rhombohedral PbCdTe2(11-20) surface [R-3m, no. 166], 9.0 Å slab
functional: DFT-PBE
mean nearest-neighbour distance: 2.875 Å
film thickness measured between the outermost atomic centers: 7.690 Å
minimum interatomic distance: 2.793 Å

rhombohedral Al2NP [R3m, no. 160]
functional: DFT-HSE06
calculated band gap Eg: 0.2 eV

trigonal ordered Hf1.5Ti0.5AlC [P3m1, no. 156], Zr on the Ti site, 1 of 4 replaced
functional: DFT-PBEsol
ΔE_sub: 0.0 eV

LuScNi2Sb2 [R3m], (11-20) surface, 8.6 Å film
functional: DFT-r2SCAN
ionization energy: 3.7 eV

tetragonal CsRbAgBiBr6 [P4mm, no. 99]
functional: DFT (LDA)
mean atomic volume: 34 A^3/atom

Pd2As3P [P1]
functional: PET-OMat-S (machine-learned potential)
K0: 80 GPa

trigonal ordered W0.5Mo0.5SeTe [P3m1, no. 156], neutral Mo antisite on the Te site (next to 3 Mo), periodic cell with 24 atoms
functional: rev-vdW-DF2
avg. 1NN radial relaxation around the defect (+ outward, − inward): -0.093 Å
largest atomic shift in the host crystal: 0.108 Å

rhodium (Rh), (0 0 1)-oriented surface, 11.5 Å slab
functional: DFT-PBE
electronic density of states near the Fermi level (within about 0.2 eV): 1.522 states/eV per atom